When ordered Ag2AuTa0.5Nb0.5Se2S2 in No. 25 is calculated with r2SCAN+SOC, the energy of mixing from Ag4Au2TaNbS8 and Ag4Au2TaNbSe8 in the P-4m2 structure is -3.672 meV/atom.